Computed values

Au3SnBiSb in Cmcm; r2SCAN+SOC; enthalpy of formation 0.00 eV per atom
tetragonal AgHg2AlTe4 in I-42m; HSE06; enthalpy of formation -0.39 eV per atom
Sc2AsPS8 in P1; r2SCAN+D3(BJ)-ATM; enthalpy of formation -1.07 eV per atom
CoPdSn4 in P4/mmm; TPSS (remark: doubtful: it includes the strain energy of another functional's geometry); enthalpy of formation -0.25 eV per atom
hexagonal Mg3Sc3Cu2 in P-62m; r2SCAN+rVV10; enthalpy of formation -0.11 eV per atom
monoclinic Li2TeS3 in Cc; r²SCAN (remark: doubtful: it relaxed to a cell whose proportions differ from the given one's by over 8%); enthalpy of formation -0.81 eV per atom
trigonal In3AlAsSb3 in P3m1; mBEEF; enthalpy of formation -0.23 eV per atom
cubic Rb2NaCdF6 in Fm-3m; r²SCAN; enthalpy of formation -2.55 eV per atom
tetragonal SrGa6 in P4/mmm; HSE06; enthalpy of formation -0.28 eV per atom
tetragonal MgCdSn2P4 in I-4; PBEsol+D3(BJ) (remark: doubtful: it includes the strain energy of another functional's geometry); enthalpy of formation -0.14 eV per atom
hexagonal SrMgAl4 in P6/mmm; PBEsol+D3; enthalpy of formation -0.15 eV per atom
orthorhombic Sc2ZrPt3 in Immm; r²SCAN; enthalpy of formation -1.27 eV per atom
AgCuAl in Ama2; r²SCAN; enthalpy of formation -0.09 eV per atom
rutile-type calcium chloride; PET-MAD-S 1.6 (machine-learned potential); enthalpy of formation -2.74 eV per atom; vs observed: CaCl2 (Pnnm): formation enthalpy = -795.4 kJ/mol, or -2.748 eV/atom (298 K)
rhombohedral Sb4Se3 in R-3m; LDA; enthalpy of formation -0.18 eV per atom
tetragonal YTaAs in I4/mmm; r2SCAN+SOC; enthalpy of formation -0.94 eV per atom
tetragonal Sr2ZnAl7 in P-4m2; HSE06 (remark: doubtful: it includes the strain energy of another functional's geometry); enthalpy of formation -0.26 eV per atom
monoclinic NaLi5O6 in Cm; MACE-MPA-0 (machine-learned potential); enthalpy of formation -1.42 eV per atom
HfCuNi in I4mm; AM05; enthalpy of formation -0.35 eV per atom
AlB2-type zirconium diboride; TM; enthalpy of formation -1.11 eV per atom; vs observed: formation enthalpy = -308.78 kJ/mol, or -1.0668 eV/atom
trigonal LiNaHgF6 in P312; r2SCAN+SOC; enthalpy of formation -1.86 eV per atom
Hf3Ni6Zn2Ga in Immm; MACE-MPA-0 (machine-learned potential); enthalpy of formation -0.48 eV per atom
monoclinic Zn2Hg2Se2STe in Pm; PBEsol; enthalpy of formation -0.37 eV per atom
orthorhombic Ba6SrCa2Zn3 in Cmm2; BEEF-vdW; enthalpy of formation -0.10 eV per atom